Calculated properties

Compound	Case	Theory	Remark	out-of-plane polar off-centering of cations relative to anions in cation plane 8 [Å]
short-circuited TaN(111)/Pca2_1-Hf0.5Zr0.5O2(001)/TaN(111) heterostructure with each electrode terminated by its Ta plane	8 cation planes thick, ordered alloy, rock-salt TaN strained to fit the film, abrupt single-domain model, polarization counted from cubic fluorite, with 1/2 O added and 1/2 H added for each outermost cation at its top interface, polarized toward the top interface, planes counted from the interface that the polarization points away from	r2SCAN+rVV10	not checked against measurements; an electrode reconstructed	0.33